First-principles data

- Sc2S2Te [Immm], +3% biaxial strain in the (100) plane: r2SCAN meta-GGA distance from sulfur to the furthest atom in its first coordination sphere 2.654 Å, ε_⊥ (normal to the (100) plane) -1.493 %
- indium monosulfide [Pnnm, no. 58], biaxial ε_∥ = +0.5%, (100) plane: r2SCAN meta-GGA distance from sulfur to the furthest atom in its first coordination sphere 2.563 Å, ε_⊥ (normal to the (100) plane) -1.149 %